H3 Na1 Zn1 (Pbcm) by r²SCAN -> net magnetic moment μ 0.0 μB/atom
hexagonal Y₂O₃ (P-3m1) by HSE -> calculated minimum direct energy gap 6.03 eV; vs experiment: Y2O3 (Ia-3): band gap 5.6 eV (approximate)
As4 Co1 Cr4 (I4/m) by GGA-PBEsol (remark: the magnetic order is undecided) -> net magnetic moment μ 0.1 μB/atom
NaCl-type PrN by r²SCAN (remark: 4f moments left out) -> net magnetic moment μ 0.0 μB/atom
Cl1 Mg1 Nb1 S2 (P3m1) by HSE -> calculated minimum direct energy gap 1.75 eV
F6 Ge1 K2 Sn1 (R3) by rev-vdW-DF2 -> net magnetic moment μ 0.0 μB/atom
Be2 C2 Sc1 (P-3m1) by the learned potential PET-MAD, at its own relaxed structure and not DFT's -> V0 (MLIP-relaxed structure) 9.14 A^3/atom, ML-potential energy of formation for structures optimised with the same potential -0.336 eV atom⁻¹, MLIP energy above competing phases (MLIP-relaxed structures) 121 meV per atom
CsCuF3 (P4/mbm) by r2SCAN+rVV10 -> net magnetic moment μ 0.0 μB/atom
NiCd2 (P4/mmm) by r²SCAN -> bulk modulus 86 GPa
CoCu4 (R-3m) by r²SCAN -> mean atomic volume 11 A^3/atom
Cl4 Cs2 Yb1 (I4/mmm) by HSE -> calculated minimum direct energy gap 2.77 eV
In1 N2 Pr1 (Pna2₁) by r²SCAN (remark: 4f moments left out) -> net magnetic moment μ 0.0 μB/atom
C1 Co16 (Im-3m) by r²SCAN -> mean atomic volume 11 A^3/atom
Cs2 Hg1 I4 (Pnma) by HSE -> calculated bandgap 2.9 eV
Hf2NbO6Br (Cmcm) by r2SCAN+rVV10 -> mean atomic volume 15 A^3/atom
MoSBr (F-43m) by optB86b-vdW -> calculated density 5.63 g/cm³, energy relative to the most stable decomposition products -20 meV per atom